Computed values

When an O vacancy with added F near the interface of monoclinic HfO2(001) on amorphous SiO2 (1.5 Å into the monoclinic HfO2 from interface 1) is calculated with TASK (remark: one site in one model; a metastable level in HSE06; the same calculation in HSE06 missed its lab check), the defect level (+1/0) measured from the valence band edge of monoclinic HfO2 is 4.85 eV and the defect level (0/-1) measured from the valence band edge of monoclinic HfO2 is 4.52 eV.